First-principles data

Calculations on Ca5SnBr6 (C2/m) (gap: HSE06, wavelength: 589, thickness: 500) with an independent-particle absorption spectrum (r²SCAN+rVV10, shifted to HSE06's gap) yield a theoretical energy of the absorption threshold above the fundamental gap of 0.04 eV, a spread of the absorption onset energy E_onset between polarisations of 0.25 eV, an absorption coefficient at 589 nm of 4.46 per μm, a photovoltaic efficiency limit for an absorber thickness of 500 nm of 24.4 %, a real part of the complex refractive index at 589 nm of 2.62 and a birefringence Δn at 589 nm of 0.081.